Calculated properties

monoclinic ZrO2 in P21/c, Rh on Zr's site, with the pure elements as reservoirs
functional: HSE
remark: a hybrid suits this metal reservoir poorly; not checked against measurements
formation energy with Fermi level in mid gap: 9.11 eV
most stable charge with Fermi level in mid gap: -1 e
formation energy with Fermi level at valence band top (charge +3): 7.51 eV
formation energy with Fermi level at valence band top (charge +1): 8.88 eV
formation energy with Fermi level at valence band top (charge 0): 9.94 eV
formation energy with Fermi level at valence band top (charge -1): 11.75 eV

single gas-phase pair of neutral Co and Br atoms, lowest-energy electronic solution found, vs. two non-interacting atoms
functional: scalar-relativistic LDA
remark: not checked against measurements
interaction energy (0.6 Å apart): 837.3 eV
interaction energy (0.7 Å apart): 486.0 eV
interaction energy (0.8 Å apart): 285.2 eV
interaction energy (0.9 Å apart): 165.4 eV
interaction energy (1 Å apart): 98.56 eV
interaction energy (1.1 Å apart): 59.27 eV